Calculations on Pd2BaSb2 (space group P4/mmm) with vdW-DF-C09 yield a minimum optical phonon frequency ω_min at the Γ point (imaginary modes negative) of 53.24 cm^-1.
Calculations on SnCaSc2O6 (space group R3) with r²SCAN yield a computed smallest direct gap of 4.116 eV.